the reaction HCOOH* + I* → HCOO* + HI* on the Mo(321) surface was studied in RPBE//rev-vdW-DF2, where its activation barrier with respect to the separately adsorbed reactants equals 1.13 eV.